Simulation summary

Compound; Symmetry; Case; Method; Remark; Result; experimental value
ordered Mg0.8Zn0.2Se; R-3m, rhombohedral; -; TASK; -; harmonic mean of the directional hole effective masses 0.648 m_0; -
Al3NbTi2; Cmmm, orthorhombic; -; DFT-HSE06; -; lowest optical phonon frequency at Γ (imaginary shown as negative) 218.0 cm-1; -
AlTa2W; P42/mmc, tetragonal; -; DFT-PBEsol; -; electronic density of states near the Fermi level (within about 0.2 eV) 1.164 states/eV per atom; -
Sb2O3; P21/c, monoclinic; -2.4% (010) biaxial strain; r²SCAN+D3(BJ); doubtful: it relaxed to a cell whose proportions differ from the given one's by over 8%; average in-plane stress (σxx + σyy)/2 (tensile > 0) -2.129 GPa; -
ZnO; F-43m; -0.8% biaxial strain in the (110) plane; DFT-r2SCAN; -; "mass per unit volume 5.733 g/cm³; mean nearest-neighbor separation 1.970 angstrom; shortest Zn nearest-neighbour distance 1.970 angstrom; maximum first-shell Zn–neighbour separation r_max 1.972 angstrom; strain perpendicular to the (110) plane 0.788 %"; unstrained ZnO (zincite, P63mc): density 5.675 g/cm³ (298 K, theoretical, from X-ray diffraction)
Ti4FeNi; P4/mmm; -; DFT-HSE06; -; formation energy per atom -0.09 eV/atom; -
ordered Ge0.25Si0.75; R-3, rhombohedral; +1% (0001) biaxial strain; MS-B86bl; -; "electronic density of states near the Fermi level (within about 0.2 eV) 0.082 states/eV per atom; total energy per atom referenced to zero strain 2.129 meV atom⁻¹; average in-plane stress (σxx + σyy)/2 (tensile > 0) 1.826 GPa"; -
Hg4BeS3Te2; R3m, rhombohedral; -; DFT (LDA); doubtful: it includes the strain energy of another functional's geometry; formation energy per atom -0.20 eV/atom; -
Rh2CdMgN2; P4/mmm, tetragonal; -; AM05; doubtful: it includes the strain energy of another functional's geometry; formation energy per atom 0.13 eV/atom; -
SnS2; Fd-3m; -3.6% uniaxial strain along [001]; DFT-HSE06; -; lowest optical phonon frequency at Γ (imaginary shown as negative) 61.34 cm-1; -
ScAl2Si; I-4m2; -; DFT-PBEsol; without LO-TO splitting; top zone-centre optical mode 362 cm-1; -
ordered CdS0.4Se0.6; R3m, rhombohedral; -; optB88-vdW; doubtful: it includes the strain energy of another functional's geometry; formation energy per atom -0.64 eV/atom; -